| compound | space group | system | functional | remark | result |
|---|---|---|---|---|---|
| Mo₂W₃Ge₂Si₈ | C2/m | Zn on the Ge site, 1 out of 6 | SevenNet-0 (machine-learned potential) | - | substitution energy 0.34 eV |
| Ni₄PtFe₂ (0 1 0) surface | Cm | 5.1 Å thick layer | HSE06 | doubtful: it includes the strain energy of another functional's geometry | surface energy 2.00 J/m² |
| TlI₃ (0 0 1) surface | Pnma | 19.1 Å thick layer | HSE06 | - | mean distance to the nearest neighbour 3.055 Å; distance between the film's outermost nuclei 19.66 Å; shortest distance between two atoms 2.788 Å |
| InAl4As3Sb2 | Cm | - | HSE12 | - | calculated smallest direct gap 2.000 eV; hole mass (harmonic mean over directions) 0.223 m_e |